rev-vdW-DF2 gives SbNSe (space group P21/c) (+2% biaxial strain in the (001) plane) an orientationally averaged effective hole mass (harmonic average) of 0.309 m_0, an energy difference ΔE with respect to the unstrained lattice of 0.440 meV/atom and a mean in-plane stress σ_∥ (positive = tensile) of 0.163 GPa. rVV10 gives As2SeOBr2 (space group Pm) (remark: doubtful: two programs disagree under rVV10) an orientationally averaged effective hole mass (harmonic average) of 1.275 m_0.